First-principles data

PBEsol gives a nanosheet of WSSe (remark: doubtful) a CBM depth below vacuum of 4.00 eV.
PBE predicts that Si2GeO6 (C2) (+0.5% uniaxial strain along [010]) has a volume per atom of 13.6 Å3/atom.
PBEsol gives Pt5NiGe2Si2 (Cm) (-1% biaxial strain in the (001) plane) a density of states at the Fermi energy of 0.366 states/eV per atom.
GFN1-xTB (tight binding) predicts that 3C-carborundum (ε = +2% along [001], all other strain components zero) has a strain-induced change in total energy of 4.574 meV per atom and a uniaxial stress (+ tensile, − compressive) of 6.443 GPa.